{"formula": "CdAu₂GeTe₂Se₂", "sg": "C2", "xc": "DFT-HSE06", "valence-band Nv*K* at the HSE06 level": 1.4, "hole mass mh along the lowest-mass direction with the HSE06 hybrid functional [mₑ]": 0.52, "mh* in the heaviest direction (HSE06) [mₑ]": 1.29, "smallest HSE06 direct gap between the top two valence bands near the band edge [eV]": 0.10, "assured valence-band Fermi surface complexity factor Nv*K* from HSE06": 1.1, "assured HSE06 hole DOS effective mass [mₑ]": 0.81}
{"formula": "sulvanite-type Cu3VTe4", "sg": "P-43m", "xc": "DFT-HSE06", "valence-band Nv*K* at the HSE06 level": 2.0, "hole mass mh along the lowest-mass direction with the HSE06 hybrid functional [mₑ]": 0.47, "mh* in the heaviest direction (HSE06) [mₑ]": 0.47, "smallest HSE06 direct gap between the top two valence bands near the band edge [eV]": 0.00, "assured valence-band Fermi surface complexity factor Nv*K* from HSE06": 2.0, "assured HSE06 hole DOS effective mass [mₑ]": 0.74}
{"formula": "Cu₂CdSiTeSe₃", "sg": "Cm", "xc": "DFT-HSE06", "valence-band Nv*K* at the HSE06 level": 1.0, "hole mass mh along the lowest-mass direction with the HSE06 hybrid functional [mₑ]": 0.37, "mh* in the heaviest direction (HSE06) [mₑ]": 1.18, "smallest HSE06 direct gap between the top two valence bands near the band edge [eV]": 0.08, "assured valence-band Fermi surface complexity factor Nv*K* from HSE06": 1.0, "assured HSE06 hole DOS effective mass [mₑ]": 0.51}
{"formula": "Cu₂CdSnTe₄", "sg": "I4̄2m", "xc": "DFT-HSE06", "valence-band Nv*K* at the HSE06 level": 1.0, "hole mass mh along the lowest-mass direction with the HSE06 hybrid functional [mₑ]": 0.40, "mh* in the heaviest direction (HSE06) [mₑ]": 0.43, "smallest HSE06 direct gap between the top two valence bands near the band edge [eV]": 0.04, "assured valence-band Fermi surface complexity factor Nv*K* from HSE06": 1.0, "assured HSE06 hole DOS effective mass [mₑ]": 0.41}